Hf6CN (P-31c), neutral H_i defect, 32-atom cell, from the pure elements by HSE06 hybrid DFT (remark: doubtful: it includes the strain energy of another functional's geometry) -> formation energy -0.73 eV
GaNiTlF6 (P312), neutral Tl_i defect, 27-atom cell, from the pure elements by r2SCAN+rVV10 -> formation energy 1.57 eV
Pt4Zr2HfSb4 (I-42m), neutral V_Zr defect, 33-atom cell, from the pure elements by r2SCAN meta-GGA -> formation energy 4.47 eV
ScSbSe2Te (P1), neutral V_Sc defect (next to 3 Se and 3 Te), 40-atom cell, from the pure elements by HSE06+D3(BJ) (remark: doubtful: it includes the strain energy of another functional's geometry) -> formation energy 6.02 eV
Rh2Ti2La (I4/mmm), neutral Ti_La defect, 25-atom cell, from the pure elements by r2SCAN+SOC (remark: doubtful: it includes the strain energy of another functional's geometry) -> formation energy 2.10 eV
C15 Bi2Rb, neutral Ar_i defect, 24-atom cell, Bi-rich by GGA-PBEsol -> formation energy 2.41 eV
Sc3Si5 (P1), neutral V_Sc defect (10-fold site), 32-atom cell, Si-rich by r2SCAN meta-GGA -> formation energy 2.01 eV
Zn9Au2Ca3 (C2/m), neutral V_Ca defect (next to 2 Au and 14 Zn), 28-atom cell, from the pure elements by MACE-MPA-0 (machine-learned potential) -> formation energy 2.39 eV
Ga3As2Sb (R3), neutral Ga-on-As antisite (site 1 of 2), 24-atom cell, from the pure elements by r2SCAN meta-GGA -> formation energy 1.94 eV
Mg5Pt3 (P-1), neutral Pt vacancy (8-fold site), 32-atom cell, Pt-rich by SOGGA (remark: doubtful: it includes the strain energy of another functional's geometry) -> formation energy 1.52 eV
La2CaSe4 (P2/m), neutral V_Se defect (5-fold site), 28-atom cell, from the pure elements by r2SCAN meta-GGA -> formation energy 4.99 eV
La6Ga2NO (Fm-3m), neutral Ga vacancy, 30-atom cell, from the pure elements by r2SCAN+D3(BJ)-ATM (remark: doubtful: it includes the strain energy of another functional's geometry) -> formation energy 3.55 eV
VTa4HfC4 (P2/m), neutral v_C defect (next to 2 Hf, 3 Ta and 1 V), 30-atom cell, from the pure elements by MACE-MPA-0 (machine-learned potential) -> formation energy 2.10 eV
InSr2NaBr6 (R3), neutral V_Sr defect (site 2 of 2), 30-atom cell, from the pure elements by PET-OMat-S+D3(BJ) (machine-learned potential) -> formation energy 5.50 eV
Zn4STe3 (Amm2), neutral Te_Zn defect (next to 1 S and 3 Te), 32-atom cell, from the pure elements by r2SCAN+D4 (remark: doubtful: it includes the strain energy of another functional's geometry) -> formation energy 2.77 eV
Al6InSb7 (R3m), neutral V_Sb defect (site 6 of 7), 42-atom cell, from the pure elements by BEEF-vdW (remark: doubtful: it includes the strain energy of another functional's geometry) -> formation energy 3.02 eV